Computed values

According to r2SCAN meta-GGA, cubic As1 In1 (space group F-43m) (tensile loading in the [100] direction, uniaxial stress state) has a distance between the In-As neighbours that the load stretches most (at 12.5% tensile strain) of 2.699 Å, a distance between the In-As neighbours that the load stretches most (at 15% tensile strain) of 2.714 Å, a distance between the In-As neighbours that the load stretches most (at 17.5% tensile strain) of 2.731 Å, a distance between the In-As neighbours that the load stretches most (at 20% tensile strain) of 2.750 Å, a distance between the In-As neighbours that the load stretches most (at 22.5% tensile strain) of 2.768 Å and a distance between the In-As neighbours that the load stretches most (at 25% tensile strain) of 2.787 Å.